Simulation summary

monoclinic benzene (C6H6) [No. 14], at 0.5 GPa / mBEEF / electron effective mass: 1.52 m0
Ti6Al2O [No. 164], at 6 GPa / WC / reflectivity at 589 nm: 55.74 % / refractive index at 589 nm: 3.138 / Im(ñ) at 589 nm: 3.352 / refractive index at 193 nm: 1.497 / Im(ñ) at 193 nm: 1.925
VTe5 [Cmcm] / BEEF-vdW / net magnetic moment μ: 0.17 μ_B/atom
InAl2C [No. 194], at 2 GPa / optB88-vdW / DOS within ~0.2 eV of E_F: 0.135 states/eV per atom
CsNaMnCl4Br2 [No. 119] / PET-OMat-S (machine-learned potential) / cell volume per atom: 30.3 A^3/atom
TiNb4 [No. 69] / DFT-PBEsol / cell volume per atom: 17.3 A^3/atom
4H-Ge, +3% shear strain between [11-20] and [1-100] / GFN1-xTB (tight binding) / strain energy: 2.263 meV per atom / shear stress σ_s: 0.982 GPa
HfPd2O6 [No. 162] / DFT (LDA) / elastic stiffness c13: 198.4 GPa / elastic stiffness c33: 247.7 GPa / elastic stiffness c44: 147.8 GPa / polycrystalline Poisson's ratio ν (Hill average): 0.320 / longitudinal wave speed c_L in a polycrystal: 6.651 km s⁻¹ / transverse elastic wave velocity in the polycrystal: 3.424 km s⁻¹
CsScMnCl6 [No. 149] / DFT-PBEsol (remark: doubtful) / direction-averaged hole mass m_h (harmonic mean): 4.970 m0
C9Fe3O9Te2 [No. 2] / r2SCAN+rVV10 (remark: doubtful) / direction-averaged hole mass m_h (harmonic mean): 3.759 m0
Cr2Se2ClI [No. 25], +1% biaxial strain in the (001) plane / r2SCAN+rVV10 / cell volume per atom: 24.6 A^3/atom
TaMnCoRh [No. 119] / DFT (LDA) / net magnetic moment μ: 0.00 μ_B/atom
CsRbSn2O3 [No. 166], +3.6% shear strain between [1-100] and [0001] / DFT-r2SCAN / calculated smallest valence-to-conduction band gap at the same k-point: 1.386 eV
Hf2NbMn3 [No. 166] / optB86b-vdW / net magnetic moment μ: 0.34 μ_B/atom
TaW3Se8 [No. 187], +1% uniaxial strain along [11-20] / rev-vdW-DF2 / cell volume per atom: 21.1 A^3/atom
NaScTi2O6 [No. 146] / SevenNet-l3i5+D3(BJ) (machine-learned potential) / lowest optical phonon frequency at Γ (imaginary shown as negative): 174.7 cm^-1